Computed values

Compound & Space group & Method & Remark & Result & experiment \\
\hline
TiTa4S10 & R3m & r2SCAN+rVV10 & metallic, and in good metals electrons carry most of the heat & ratio of bulk to shear moduli (K/G) 1.75; longitudinal sound velocity vL 3.86 km/s; vt 2.20 km/s; mean sound speed 2.45 km/s; ΘD 270 K; minimum lattice thermal conductivity 0.63 W m-1 K-1 & Ti0.2Ta0.8S2 (alloy): Debye temperature = 165 K (powder, calorimetric, from T^3 term, counting one atom per formula unit, low-temperature heat capacity) \\
Ba4Pt3Ga & Pmm2 & DFT (r2SCAN) & - & average interband contribution to Im(ε) in the 800–2500 nm range 18 & - \\
CsPuO2 & R-3m & DFT (r2SCAN) & - & magnitude of the spin contribution to the plutonium magnetic moment in the presence of SOC 4.20 μB; total spin magnetic moment with spin-orbit coupling 4.85 μB per formula unit & - \\
RbMnPuSe3 & P21/m & r2SCAN+rVV10 & - & main component Vzz of the EFG tensor at Rb -1.91 ×10²¹ V/m²; Rb quadrupolar asymmetry parameter ηQ 0.23; magnitude of e²qQ/h at the Rb site 6.16 MHz; highest nuclear quadrupole resonance frequency of rubidium 3.11 MHz; main component Vzz of the EFG tensor at Mn -2.42 ×10²¹ V/m²; Mn quadrupolar asymmetry parameter ηQ 0.71 & - \\
In2Se & Cmcm & r2SCAN+rVV10 & - & average interband contribution to Im(ε) in the 800–2500 nm range 22 & - \\
Ac2HgIO8 & C2/m & hybrid DFT (HSE06) & - & theoretical spin-resolved band gap (one channel) 4.27 eV & - \\
HfPd2Ga2 & Pmmn & DFT (r2SCAN) & - & bare Drude plasma energy 3.89 eV; minimum unscreened plasma energy over polarizations 2.39 eV; lowest plasmon frequency 13.53 eV; absorptance averaged over the solar spectrum in the opaque limit 41 %; light transmittance τv of a 10 nm layer 27 %; hyperbolic window width 0.00 eV & - \\
Zr6PtZn & I4/mmm & DFT (r2SCAN) & - & imaginary part of the dielectric constant due to interband transitions at 0.5 eV 100; imaginary part of the dielectric constant due to interband transitions at 0.75 eV 62; imaginary part of the dielectric constant due to interband transitions at 1 eV 54; imaginary part of the dielectric constant due to interband transitions at 1.25 eV 42; imaginary part of the dielectric constant due to interband transitions at 1.5 eV 36; imaginary part of the dielectric constant due to interband transitions at 2 eV 24 & - \\
SrAs & Immm & r2SCAN+rVV10 & - & main component Vzz of the EFG tensor at Sr -3.88 ×10²¹ V/m²; Sr quadrupolar asymmetry parameter ηQ 0.05; magnitude of e²qQ/h at the Sr site 28.6 MHz; highest nuclear quadrupole resonance frequency of strontium 4.76 MHz; main component Vzz of the EFG tensor at As 31.1 ×10²¹ V/m²; As quadrupolar asymmetry parameter ηQ 0.06 & - \\
SrFe4Al8 & I4/mmm & DFT (r2SCAN) & - & imaginary part of the dielectric constant due to interband transitions at 3 eV 17; imaginary part of the dielectric constant due to interband transitions at 5 eV 11 & - \\
C6H16CoN10O8 & P-1 & r2SCAN+rVV10 & - & ratio of bulk to shear moduli (K/G) 1.89; longitudinal sound velocity vL 4.81 km/s; vt 2.68 km/s; mean sound speed 2.98 km/s; ΘD 439 K; minimum lattice thermal conductivity 1.4 W m-1 K-1 & - \\
Ti2RhIr & Fm-3m & DFT (r2SCAN) & - & imaginary part of the dielectric constant due to interband transitions at 0.5 eV 99; imaginary part of the dielectric constant due to interband transitions at 0.75 eV 33; imaginary part of the dielectric constant due to interband transitions at 1 eV 20; imaginary part of the dielectric constant due to interband transitions at 1.25 eV 16; imaginary part of the dielectric constant due to interband transitions at 1.5 eV 12; imaginary part of the dielectric constant due to interband transitions at 2 eV 12 & - \\
C11H14N2O2 & C2/c & r2SCAN+rVV10 & - & main component Vzz of the EFG tensor at O -18.5 ×10²¹ V/m²; O quadrupolar asymmetry parameter ηQ 0.37; magnitude of e²qQ/h at the O site 11.4 MHz; highest nuclear quadrupole resonance frequency of oxygen 3.34 MHz; main component Vzz of the EFG tensor at N -7.69 ×10²¹ V/m²; N quadrupolar asymmetry parameter ηQ 0.05 & - \\
Ca4Ni5P5 & Cmcm & DFT (r2SCAN) & - & volume 16.2 Å³ per atom & - \\
CoVBr6 & C2/m & r2SCAN+U+rVV10 & - & main component Vzz of the EFG tensor at Co 8.74 ×10²¹ V/m²; Co quadrupolar asymmetry parameter ηQ 0.44; magnitude of e²qQ/h at the Co site 88.8 MHz; highest nuclear quadrupole resonance frequency of cobalt 18.7 MHz; main component Vzz of the EFG tensor at V -8.08 ×10²¹ V/m²; V quadrupolar asymmetry parameter ηQ 0.68 & - \\
AlPSeS3 & P1 & DFT (r2SCAN) & - & theoretical band-gap energy 2.35 eV & - \\
BaMn2AsN2 & P-1 & DFT (r2SCAN) & - & ratio of bulk to shear moduli (K/G) 1.94; longitudinal sound velocity vL 3.60 km/s; vt 1.99 km/s; mean sound speed 2.22 km/s; ΘD 245 K; minimum lattice thermal conductivity 0.58 W m-1 K-1 & - \\
pyrochlore Lu2Ir2O7 & - & DFT (r2SCAN) & - & Ir–O nearest-neighbor distance 2.00 Å; Lu–O nearest-neighbor distance 2.18 Å & - \\
RbHI & C2/m & r2SCAN+rVV10 & - & formation energy -1.10 eV/atom & - \\
Pt4Cu5 & I4/mmm & DFT (r2SCAN) & - & DOS at the Fermi level (SOC included) 0.61 per eV per atom; atomization energy per atom with SOC 4.58 eV/atom & - \\
C11H5N3O4 & P-1 & r2SCAN+rVV10 & - & occupation n_2p per N atom 2.9; DOS-weighted average of E − E_VBM over occupied N 2p states -4.25 eV & - \\
Na2MnU2(C2O4)6·4H2O & P-1 & r2SCAN+U & - & Nv at 300 K 5.7e+20 cm⁻³; spacing between the uppermost valence band and the next one of like spin 0.14 eV; magnitude of the VBM offset between spin channels 1.35 eV & - \\
La5YBi6 & C2/m & r2SCAN+rVV10 & - & single-crystal elastic constant C11 93.3 GPa; single-crystal elastic constant C12 27.9 GPa; single-crystal elastic constant C13 40.5 GPa; single-crystal elastic constant C22 93.7 GPa; single-crystal elastic constant C23 40.7 GPa; single-crystal elastic constant C33 80.6 GPa & - \\
Sr3Ga3Al2 & Pnma & DFT (r2SCAN) & - & resistivity–mean free path product along the worst axis 52.9 ×10⁻¹⁶ Ω m² & - \\